Calculated properties

| formula | case | theory | remark | initial-state oxygen 1s core-electron binding energy minus its mean value in the film without defects [eV] | initial-state oxygen 1s core-electron binding energy minus that of the same atom without the defect [eV] |
|---|---|---|---|---|---|
| low-density a-InGaZnO4 model with ρ = 5.24 g·cm⁻³ | O atom (bonded to 2 In and 2 Zn; to 2 In and 1 Zn without the defect; 3.28 Å from the defect) at an O vacancy holding two H (charge +2; as one H on metal and a hydroxyl; the missing O was bonded to 2 In and 2 Zn; nearest metals Zn at 1.9 Å, Zn at 2.0 Å, In at 2.3 Å, In at 2.7 Å and Ga at 3.5 Å) | r2SCAN meta-GGA | not checked against measurements; a learned potential made the glass; without the cell's charged background, about 0.2 eV higher per unit of positive charge; with the core hole its sign may differ | -0.09 | -0.13 |